r2SCAN meta-GGA predicts that Mn<sub>3</sub>Ni<sub>7</sub>Ge<sub>2</sub> (I4/mmm, No. 139) has a shear modulus of 65 GPa and a Young's modulus of 173 GPa.